substitutional nitrogen (N_O) near the interface in an amorphous SiO2-on-InGaZnO4 stack, both layers amorphous, d = 2.5 Å from interface 1 into a-InGaZnO4, first shell 1 Ga / 1 In / 1 Zn
functional: TASK
remark: one site in one model; a metastable level in HSE06; the glass itself may hold the carrier; the same calculation in HSE06 missed its lab check
0/-1 trap level above the valence band edge of amorphous InGaZnO4: 0.87 eV